{"formula": "lanthanum- and potassium-codoped perovskite SrZrO3, 1 La and 1 K for Sr per 8 formula units", "case": "lowest in energy of the configurations tested, no applied stress, space group Pm, referred to pseudocubic axes a ≤ b ≤ c", "xc": "r²SCAN+rVV10", "remark": "this method missed its lab check; the cell is polar, so this may be a frozen ferroelectric's response", "soft-mode frequency along the a axis [cm⁻¹]": 118, "frequency of the b-polarised soft phonon [cm⁻¹]": 220, "frequency of the soft mode polarized along c [cm⁻¹]": 217, "proportion of the ionic dielectric response along a arising from the soft phonon": 0.17, "soft-mode share of the b-axis lattice permittivity": 0.17, "soft-mode share of the c-axis lattice permittivity": 0.19}
{"formula": "perovskite BaZrO3 with 6 Hf for Zr in 8 formula units", "case": "one quasi-random cell, stress-free, space group Pmma, pseudocubic axes a ≤ b ≤ c", "xc": "GGA-PBEsol", "remark": "the same calculation in r2SCAN+rVV10 missed its lab check; its symmetry isn't settled", "soft-mode frequency along the a axis [cm⁻¹]": 98, "frequency of the b-polarised soft phonon [cm⁻¹]": 99, "frequency of the soft mode polarized along c [cm⁻¹]": 107, "proportion of the ionic dielectric response along a arising from the soft phonon": 0.10, "soft-mode share of the b-axis lattice permittivity": 0.14, "soft-mode share of the c-axis lattice permittivity": 0.38}
{"formula": "perovskite BaZrO3 with 1 La_Ba and 1 Li_Ba substitutions in 8 formula units", "case": "lowest in energy of the configurations tested, no applied stress, space group Pm, referred to pseudocubic axes a ≤ b ≤ c", "xc": "GGA-PBEsol", "remark": "the same calculation in r2SCAN+rVV10 missed its lab check; the cell is polar, so this may be a frozen ferroelectric's response", "soft-mode frequency along the a axis [cm⁻¹]": 37, "frequency of the b-polarised soft phonon [cm⁻¹]": 37, "frequency of the soft mode polarized along c [cm⁻¹]": 37, "proportion of the ionic dielectric response along a arising from the soft phonon": 0.47, "soft-mode share of the b-axis lattice permittivity": 0.12, "soft-mode share of the c-axis lattice permittivity": 0.57}
{"formula": "rutile TiO2 with 1 B for Ti and 1 F for O in 16 formula units", "case": "lowest arrangement found, stress-free, space group P1, the ideal rutile cell's axes a ≤ b", "xc": "GGA-PBEsol", "remark": "the same calculation in r2SCAN+rVV10 missed its lab check; the rutile cell can't hold a distortion that may lower it; the cell is polar, so this may be a frozen ferroelectric's response; undoped rutile TiO2 comes out much too soft", "soft-mode frequency along the a axis [cm⁻¹]": 75, "frequency of the b-polarised soft phonon [cm⁻¹]": 79, "frequency of the soft mode polarized along c [cm⁻¹]": 68, "proportion of the ionic dielectric response along a arising from the soft phonon": 0.20, "soft-mode share of the b-axis lattice permittivity": 0.21, "soft-mode share of the c-axis lattice permittivity": 0.36}